Within HISS, an O vacancy with 2 N in place of 2 O beside it near the interface of SiO2 on the polar faces of GaN (0.7 Å into the amorphous SiO2 from interface 1, the Ga face, (0001), of GaN against SiO2) (remark: one site in one model; the defect moves or rebonds away from this site; includes a wider rearrangement of the stack; the same calculation in HSE06 missed its lab check) is found to have a thermodynamic charge-state transition energy (+1/0) from the valence band top of GaN of 1.65 eV and a thermodynamic charge-state transition energy (0/-1) from the valence band top of GaN of 3.91 eV.